Compound, Space group, Case, Functional, Remark, Formation energy from the elements [eV/atom], lab value
tetragonal Ga3P2As, I-4m2, -, LDA, doubtful: it includes the strain energy of another functional's geometry, -0.35, -
rhombohedral LaZrP2, R-3m, -, GGA-PBEsol, -, -1.51, -
tetragonal HgCu2SbSe4, I-42m, -, PET-MAD-S 1.6 (machine-learned potential), -, -0.18, -
orthorhombic SrIr2B2, Fddd, -, GGA-PBEsol, -, -0.59, -
Cu3Ti, Pmmn, -, r²SCAN, -, -0.10, -
trigonal LiCoIrSi, P3m1, 3 + 3 superlattice, r²SCAN, -, -0.50, -
monoclinic Hf2Fe7, C2/m, -, GGA-PBEsol, -, -0.22, -
orthorhombic Fe2CoAl2Ga2, Cmm2, 2 + 2 superlattice, OFR2, doubtful: it includes the strain energy of another functional's geometry, -0.24, -
trigonal Cs2Al2BiAsH2, P3m1, 2 + 2 superlattice, LDA, -, -0.41, -
monoclinic Zr8MnNi, C2/m, 2 + 2 superlattice, r²SCAN, -, -0.04, -
monoclinic Hg2Mg4S2Te3Se, Cm, -, optB88-vdW, doubtful: it includes the strain energy of another functional's geometry, -0.90, -
Ba2MgZnN, P4/mmm, -, PET-MAD-S 1.6 (machine-learned potential), -, -0.38, -
AlB2-type tantalum diboride, -, -, HSE, -, -0.72, formation enthalpy = -51.7 kcal/mol (298 K)
Au3InBiSb, Cmmm, 1 + 1 superlattice, SG4, doubtful: it includes the strain energy of another functional's geometry, -0.02, -
trigonal MgCo2Zn3Si2, P3m1, -, AM05, doubtful: it includes the strain energy of another functional's geometry, -0.29, -
trigonal Ba2H2O2BrCl, P3m1, 2 + 2 superlattice, GGA-PBEsol, -, -2.15, -
monoclinic CoIrPt2Cu2, Cm, 2 + 2 superlattice, GGA-PBEsol, -, 0.03, -
monoclinic TaTiSi2, P21/m, 4 + 4 superlattice, LDA, doubtful: it includes the strain energy of another functional's geometry, -0.68, -
trigonal Rb2InGaAs2H2, P3m1, 1 + 1 superlattice, GGA-PBEsol, -, -0.33, -
Cu3AsSe2S2, Cmm2, 1 + 1 superlattice, GGA-PBEsol, -, -0.17, -
hexagonal LuNi2Sb, P63/mmc, -, GGA-PBEsol, -, -0.62, -
rhombohedral ZnInAsS, R3m, -, HSE, -, -0.55, -
beta′-NbRu, -, -, r²SCAN, -, -0.24, -
orthorhombic BaCuAs, Cmcm, -, r²SCAN, -, -0.89, -